Calculated properties

With MACE-MPA-0 (machine-learned potential), we obtain for Ti2Cr2AlC3 [P63/mmc] a Voigt–Reuss–Hill shear modulus of 150.0 GPa, a Young's modulus (Voigt–Reuss–Hill average) of 366.3 GPa, a single-crystal elastic constant C11 of 450.7 GPa, a single-crystal elastic constant C12 of 114.0 GPa, a single-crystal elastic constant C13 of 138.5 GPa and a single-crystal elastic constant C33 of 309.4 GPa. Calculations on MgNbRuAl [F-43m] with N12 (remark: doubtful) yield a directionally averaged hole effective mass (harmonic mean) of 0.614 m0.